{"formula": "methylated amorphous SiO2 (a model of SiOCH), with 2.8 Si-CH3 and 1.4 OH per nm², carrying the product of O-H* + MoCp2H2 → O-MoH2(C5H5)* + CpH", "case": "reaction MoH2(C5H5)* + H2 → MoH3* + CpH, 1.45 nm² cell, gas at 10 Pa", "xc": "transition-state theory on rev-vdW-DF2//r2SCAN+rVV10", "remark": "not checked against measurements; a higher saddle may lie on the way; an unconfirmed saddle; one patch of a glass that a learned potential made; the slab may have a lower form", "Arrhenius activation energy of the reaction from the adsorbed state (250 °C) [eV]": 0.74, "log10 of the rate constant of the reaction from the adsorbed state in s⁻¹ (250 °C)": 5.5, "log10 of the reaction probability per collision (250 °C)": -27.9}
{"formula": "clean Cu(111) surface", "case": "reaction Ru(tmm)(CO)3 → Ru(tmm)(CO)2* + CO* (Ru(tmm)(CO)3 = tricarbonyl(trimethylenemethane)ruthenium) at a full inhibitor layer of butyl(dimethylamino)dimethylsilane (bound by SiMe2(nBu)(NMe2) → SiC8H20N* + ½ H2; 1.3 per nm²), less one molecule per cell,, 1.48 nm² cell, gas at 10 Pa", "xc": "transition-state theory on rev-vdW-DF2//r2SCAN+rVV10", "remark": "not checked against measurements; with estimated vibrations", "Arrhenius activation energy of the reaction from the adsorbed state (250 °C) [eV]": 0.52, "log10 of the rate constant of the reaction from the adsorbed state in s⁻¹ (250 °C)": 8.1, "log10 of the reverse rate constant in s⁻¹ (250 °C)": 3.1, "log10 of the forward rate per site in s⁻¹, ignoring the reverse reaction (250 °C)": -0.2}
{"formula": "amorphous HfO2 surface bearing 6.7 OH groups per nm²", "case": "reaction O-H* + GaMe3 → O-GaMe2* + CH4 (GaMe3 = trimethylgallium) at a full inhibitor layer of (dimethylamino)trimethylsilane (bound by SiMe3(NMe2) + H* → SiC3H9* + C2H7N; 2.5 per nm²), less one molecule per cell,, 1.19 nm² cell, gas at 10 Pa", "xc": "transition-state theory on optB88-vdW//r2SCAN+rVV10", "remark": "not checked against measurements; one patch of a glass that a learned potential made; with estimated vibrations", "Arrhenius activation energy of the reaction from the adsorbed state (250 °C) [eV]": 0.37, "log10 of the rate constant of the reaction from the adsorbed state in s⁻¹ (250 °C)": 9.6, "log10 of the reverse rate constant in s⁻¹ (250 °C)": -6.8, "Arrhenius activation energy of desorption of the gaseous product (250 °C) [eV]": 0.20, "log10 of the rate constant of desorption of the gaseous product in s⁻¹ (250 °C)": 10.7, "log10 of the reaction probability per collision (250 °C)": -0.1}
{"formula": "clean Ru(0001) surface", "case": "reaction [C2H3O2]* + HfCp2Me2 → Me* + [C2H3O2]Hf(C5H5)2Me* (HfCp2Me2 = bis(cyclopentadienyl)dimethylhafnium) at a full inhibitor layer of acetic acid (bound by AcOH → C2H3O2* + ½ H2; 7.6 per nm²), less one molecule per cell,, 1.57 nm² cell, gas at 10 Pa", "xc": "transition-state theory on optB88-vdW//r2SCAN+rVV10", "remark": "not checked against measurements; an unconfirmed saddle; with estimated vibrations", "Arrhenius activation energy of the reaction from the adsorbed state (250 °C) [eV]": 1.84, "log10 of the rate constant of the reaction from the adsorbed state in s⁻¹ (250 °C)": -7.2, "log10 of the reaction probability per collision (250 °C)": -19.9}
{"formula": "amorphous Al2O3 surface bearing 7.2 OH groups per nm²", "case": "reaction C11H19O2* + H2 → Hthd + H* at a full inhibitor layer of 2,2,6,6-tetramethyl-3,5-heptanedione (enol) (bound by Hthd + OH* → C11H19O2* + H2O; 1.8 per nm²), 1.11 nm² cell, gas at 10 Pa", "xc": "transition-state theory on rev-vdW-DF2//r2SCAN+rVV10", "remark": "r2SCAN+rVV10 missed its lab check on layers' densities and losses; a higher saddle may lie on the way; crowded by its periodic images; one patch of a glass that a learned potential made; the slab has a lower form", "Arrhenius activation energy of the reaction from the adsorbed state (250 °C) [eV]": 1.92, "log10 of the rate constant of the reaction from the adsorbed state in s⁻¹ (250 °C)": -7.5, "log10 of the reaction probability per collision (250 °C)": -21.2}
{"formula": "a-Si2N2O with NH2, OH and NH surface densities of 1.7, 3.4 and 3.4 nm⁻²", "case": "reaction O-H* + RuCp2 → O-Ru(C5H5)* + CpH (RuCp2 = bis(cyclopentadienyl)ruthenium), 1.18 nm² cell, gas at 10 Pa", "xc": "transition-state theory on r2SCAN+rVV10", "remark": "this method missed its lab check on sticking probabilities; its edge-sharing tetrahedra may be unusually reactive; one patch of a glass that a learned potential made; the slab has a lower form", "Arrhenius activation energy of the reaction from the adsorbed state (250 °C) [eV]": 2.18, "log10 of the prefactor of the reaction from the adsorbed state in s⁻¹ (250 °C)": 12.4, "log10 of the rate constant of the reaction from the adsorbed state in s⁻¹ (250 °C)": -8.6, "log10 of the reverse rate constant in s⁻¹ (250 °C)": 5.9, "log10 of the forward rate per site in s⁻¹, ignoring the reverse reaction (250 °C)": -14.2}
{"formula": "bare C54 TiSi2(001) surface", "case": "reaction Hf(NMe2)4 → Hf(NMe2)3* + NMe2* (Hf(NMe2)4 = tetrakis(dimethylamido)hafnium) at a full inhibitor layer of (dimethylamino)trimethylsilane (bound by SiMe3(NMe2) → SiC3H9* + C2H6N*; 1.3 per nm²), less one molecule per cell,, 1.57 nm² cell, gas at 10 Pa", "xc": "transition-state theory on rev-vdW-DF2//r2SCAN+rVV10", "remark": "not checked against measurements; the slab has a lower form; with estimated vibrations", "Arrhenius activation energy of the reaction from the adsorbed state (250 °C) [eV]": 0.51, "log10 of the rate constant of the reaction from the adsorbed state in s⁻¹ (250 °C)": 8.2}
{"formula": "hydroxylated monoclinic ZrO2(-111), with 4.5 bridging OH per nm²", "case": "reaction Ru(C6H6)(chd) → Ru(C6H6)* + chd (Ru(C6H6)(chd) = (benzene)(1,3-cyclohexadiene)ruthenium), 1.33 nm² cell, gas at 10 Pa", "xc": "transition-state theory on HSE06-D3(BJ)//r2SCAN+rVV10", "remark": "r2SCAN+rVV10 missed its lab check on sticking probabilities; a lower path may exist", "Arrhenius activation energy of the reaction from the adsorbed state (250 °C) [eV]": 2.04, "log10 of the rate constant of the reaction from the adsorbed state in s⁻¹ (250 °C)": -6.9, "log10 of the reverse rate constant in s⁻¹ (250 °C)": 6.0, "log10 of the reaction probability per collision (250 °C)": -14.5}
{"formula": "clean W(110) surface", "case": "reaction [C4H9S]* + W(CO)6 → [C4H9S]W(CO)5* + CO at a full inhibitor layer of butanethiol (bound by BuSH → C4H9S* + ½ H2; 6.1 per nm²), less one molecule per cell,, 1.48 nm² cell, gas at 10 Pa", "xc": "transition-state theory on optB88-vdW//r2SCAN+rVV10", "remark": "not checked against measurements; from a constrained structure, not a true saddle; the reference layer relaxed to a lower form; the top may be a constrained point on the way into the layer; with estimated vibrations", "Arrhenius activation energy of the reaction from the adsorbed state (250 °C) [eV]": 1.92, "log10 of the rate constant of the reaction from the adsorbed state in s⁻¹ (250 °C)": -9.4, "log10 of the reaction probability per collision (250 °C)": -20.0}
{"formula": "Cu2O(100) with 5.6 bridging OH per nm² (a model of copper's native oxide), carrying the product of O-H* + MoO2(acac)2 → O-MoO2(acac)* + Hacac", "case": "reaction MoO2(acac)* + H2 → MoHO2* + Hacac, 1.43 nm² cell, gas at 10 Pa", "xc": "transition-state theory on HSE06-D3(BJ)//r2SCAN+rVV10", "remark": "not checked against measurements; the precursor's own reaction is doubtful", "Arrhenius activation energy of the reaction from the adsorbed state (250 °C) [eV]": 1.21, "log10 of the rate constant of the reaction from the adsorbed state in s⁻¹ (250 °C)": -0.6, "log10 of the reverse rate constant in s⁻¹ (250 °C)": 8.1, "Arrhenius activation energy of desorption of the gaseous product (250 °C) [eV]": 0.69, "log10 of the rate constant of desorption of the gaseous product in s⁻¹ (250 °C)": 11.5, "log10 of the reaction probability per collision (250 °C)": -13.4}
{"formula": "OH/H-terminated Si(100)-(2×1) (one of each per dimer, all OH on the same side of the dimer row)", "case": "reaction O-H* + Hf(MeCp)2Me(OMe) → O-Hf(MeCp)2Me* + MeOH (Hf(MeCp)2Me(OMe) = methoxo(methyl)bis(methylcyclopentadienyl)hafnium), 1.18 nm² cell, gas at 10 Pa", "xc": "transition-state theory on optB88-vdW//r2SCAN+rVV10", "remark": "r2SCAN+rVV10 missed its lab check on sticking probabilities", "Arrhenius activation energy of the reaction from the adsorbed state (250 °C) [eV]": 0.41, "log10 of the rate constant of the reaction from the adsorbed state in s⁻¹ (250 °C)": 7.6, "log10 of the reverse rate constant in s⁻¹ (250 °C)": 6.4, "log10 of the reaction probability per collision (250 °C)": -1.8}
{"formula": "NiAl (110), bare", "case": "reaction HfCl4 → HfCl3* + Cl* at a full inhibitor layer of butanethiol (bound by BuSH → C4H9S* + ½ H2; 6.5 per nm²), less one molecule per cell,, 0.92 nm² cell, gas at 10 Pa", "xc": "transition-state theory on rev-vdW-DF2//r2SCAN+rVV10", "remark": "not checked against measurements; the reference layer relaxed to a lower form; with estimated vibrations", "Arrhenius activation energy of the reaction from the adsorbed state (250 °C) [eV]": 1.61, "log10 of the rate constant of the reaction from the adsorbed state in s⁻¹ (250 °C)": -3.0, "log10 of the reverse rate constant in s⁻¹ (250 °C)": 0.5, "log10 of the forward rate per site in s⁻¹, ignoring the reverse reaction (250 °C)": -13.1}
{"formula": "bare cubic TaN(100), distorted", "case": "reaction MoOCl4 → MoOCl3* + Cl*, 1.54 nm² cell, gas at 10 Pa", "xc": "transition-state theory on optB88-vdW//r2SCAN+rVV10", "remark": "r2SCAN+rVV10 missed its lab check on sticking probabilities; a bond of the adsorbed molecule is much longer than in the gas; a structure isn't fully relaxed; its electronic state is in doubt; other bonds change too; the ideal slab's distortion is peculiar to this cell", "Arrhenius activation energy of the reaction from the adsorbed state (250 °C) [eV]": 0.37, "log10 of the rate constant of the reaction from the adsorbed state in s⁻¹ (250 °C)": 9.2}
{"formula": "clean Co(0001) surface", "case": "reaction MoCl5 → MoCl5* (between the inhibitors) at a full inhibitor layer of ethanol (bound by EtOH → C2H5O* + ½ H2; 5.4 per nm²), 1.47 nm² cell, gas at 10 Pa", "xc": "transition-state theory on rev-vdW-DF2//r2SCAN+rVV10", "remark": "not checked against measurements; from a constrained structure, not a true saddle; the adsorbed precursor is ionized, so this holds only at about one per cell; the inhibitors move aside, over an unknown barrier; the top may be a constrained point on the way into the layer; with estimated vibrations", "Arrhenius activation energy of the reaction from the adsorbed state (400 °C) [eV]": 0.59, "log10 of the rate constant of the reaction from the adsorbed state in s⁻¹ (400 °C)": 7.7, "log10 of the forward rate per site in s⁻¹, ignoring the reverse reaction (400 °C)": 4.0}
{"formula": "bare TiN(100)", "case": "reaction Ru(acac)2(CO)2 → C12H13O6Ru* + H* (by C-H scission, with the H going to the surface's N; Ru(acac)2(CO)2 = bis(acetylacetonato)dicarbonylruthenium) at a full inhibitor layer of aniline (bound by aniline → C6H6N* + ½ H2; 4.5 per nm²), 1.78 nm² cell, gas at 10 Pa", "xc": "transition-state theory on optB88-vdW//r2SCAN+rVV10", "remark": "not checked against measurements; from a constrained structure, not a true saddle; with estimated vibrations", "Arrhenius activation energy of the reaction from the adsorbed state (250 °C) [eV]": 4.05, "log10 of the rate constant of the reaction from the adsorbed state in s⁻¹ (250 °C)": -29.3, "log10 of the reaction probability per collision (250 °C)": -41.3}
{"formula": "amorphous Si3N4 with 4.3 × 10¹⁴ F/cm² and 4.3 × 10¹⁴ NH/cm²", "case": "reaction N-H* + Hf(OtBu)4 → N-Hf(OtBu)3* + tBuOH (Hf(OtBu)4 = tetrakis(tert-butoxo)hafnium), 1.16 nm² cell, gas at 10 Pa", "xc": "transition-state theory on rev-vdW-DF2//r2SCAN+rVV10", "remark": "this method missed its lab check on sticking probabilities; crowded by its periodic images; its edge-sharing tetrahedra may be unusually reactive; one patch of a glass that a learned potential made; the slab has a lower form", "Arrhenius activation energy of the reaction from the adsorbed state (250 °C) [eV]": 0.67, "log10 of the rate constant of the reaction from the adsorbed state in s⁻¹ (250 °C)": 4.9, "log10 of the reverse rate constant in s⁻¹ (250 °C)": 6.7, "log10 of the reaction probability per collision (250 °C)": -6.3}
{"formula": "wurtzite CoO(0001) with 5.7 bridging OH per nm² (a model of cobalt's native oxide)", "case": "reaction Mo(cht)(CO)3 → C10H7MoO3* + H* (by C-H scission, and then H2O leaves to the gas, taking the surface's OH with it; Mo(cht)(CO)3 = tricarbonyl(cycloheptatriene)molybdenum), 1.40 nm² cell, gas at 10 Pa", "xc": "transition-state theory on optB88-vdW//r2SCAN+rVV10", "remark": "r2SCAN+rVV10 missed its lab check on sticking probabilities; a lower path may exist; includes a rearrangement of the surface; the adsorbed molecule has a nearly broken bond; this method nearly closes the oxide's gap", "Arrhenius activation energy of the reaction from the adsorbed state (250 °C) [eV]": 1.50, "log10 of the rate constant of the reaction from the adsorbed state in s⁻¹ (250 °C)": -2.1}
{"formula": "amorphous WO3 with 4.1 OH per nm² (a model of tungsten's native oxide)", "case": "reaction O-H* + HfCl4 → O-HfCl3* + HCl at a full inhibitor layer of trimethoxy(propyl)silane (bound by Si(nPr)(OMe)3 + H* → SiC5H13O2* + CH4O; 2.0 per nm²), less one molecule per cell,, 1.46 nm² cell, gas at 10 Pa", "xc": "transition-state theory on rev-vdW-DF2//r2SCAN+rVV10", "remark": "not checked against measurements; an unconfirmed saddle; one patch of a glass that a learned potential made; with estimated vibrations", "Arrhenius activation energy of the reaction from the adsorbed state (250 °C) [eV]": 1.28, "log10 of the rate constant of the reaction from the adsorbed state in s⁻¹ (250 °C)": 0.8, "log10 of the reaction probability per collision (250 °C)": -4.5}
{"formula": "pristine W-terminated WC(0001) surface", "case": "reaction Ru(tmm)(CO)3 → Ru(tmm)(CO)2* + CO* (Ru(tmm)(CO)3 = tricarbonyl(trimethylenemethane)ruthenium) at a full inhibitor layer of (dimethylamino)trimethylsilane (bound by SiMe3(NMe2) → SiC4H12N* + CH3*; 1.1 per nm²), 0.88 nm² cell, gas at 10 Pa", "xc": "transition-state theory on rev-vdW-DF2//r2SCAN+rVV10", "remark": "not checked against measurements; with estimated vibrations", "Arrhenius activation energy of the reaction from the adsorbed state (250 °C) [eV]": 0.20, "log10 of the rate constant of the reaction from the adsorbed state in s⁻¹ (250 °C)": 11.2, "log10 of the reverse rate constant in s⁻¹ (250 °C)": 8.6, "log10 of the forward rate per site in s⁻¹, ignoring the reverse reaction (250 °C)": 4.2}
{"formula": "amorphous Ta2O5 with 4.7 OH/nm² after O-H* + Mo(C6H6)2 → O-Mo(C6H6)(C6H6·H)*", "case": "reaction Mo(C6H6)(C6H6·H)* + H2 → Mo(C6H6·H)(H2)* + C6H6 (with the co-reactant's H-H bond parted), 1.27 nm² cell, gas at 10 Pa", "xc": "transition-state theory on optB88-vdW//r2SCAN+rVV10", "remark": "not checked against measurements; a lower path may exist; from a constrained structure, not a true saddle; one patch of a glass that a learned potential made; the slab has a lower form; with estimated vibrations", "Arrhenius activation energy of the reaction from the adsorbed state (250 °C) [eV]": 0.98, "log10 of the rate constant of the reaction from the adsorbed state in s⁻¹ (250 °C)": 2.1, "log10 of the reaction probability per collision (250 °C)": -10.4}
{"formula": "AlN(0001), with NH2 on three in four of the top Al atoms and NH3 on the rest, carrying the product of Mo(MeCp)(CO)2(NO) → Mo(MeCp)(CO)(NO)* + CO", "case": "reaction Mo(MeCp)(CO)(NO)* + H2 → Mo(MeCp)(CO)(NO)(H2) (which leaves the surface), 1.00 nm² cell, gas at 10 Pa", "xc": "transition-state theory on HSE06-D3(BJ)//r2SCAN+rVV10", "remark": "not checked against measurements; the polar slab has an unscreened field", "Arrhenius activation energy of the reaction from the adsorbed state (250 °C) [eV]": 0.91, "log10 of the rate constant of the reaction from the adsorbed state in s⁻¹ (250 °C)": 2.4, "log10 of the reverse rate constant in s⁻¹ (250 °C)": 4.7, "Arrhenius activation energy of desorption of the gaseous product (250 °C) [eV]": 0.55, "log10 of the rate constant of desorption of the gaseous product in s⁻¹ (250 °C)": 11.8, "log10 of the reaction probability per collision (250 °C)": -9.7}
{"formula": "rutile SnO2(110) with 4.7 nm⁻² terminal OH and 4.7 nm⁻² bridging OH", "case": "reaction O-H* + Ru(EtCp)2 → O-Ru(EtCp)* + EtCpH (Ru(EtCp)2 = bis(ethylcyclopentadienyl)ruthenium), 1.29 nm² cell, gas at 10 Pa", "xc": "transition-state theory on optB88-vdW//r2SCAN+rVV10", "remark": "r2SCAN+rVV10 missed its lab check on sticking probabilities; an electron probably moves on adsorption; sensitive to the slab's thickness", "Arrhenius activation energy of the reaction from the adsorbed state (250 °C) [eV]": 1.88, "log10 of the rate constant of the reaction from the adsorbed state in s⁻¹ (250 °C)": -4.6}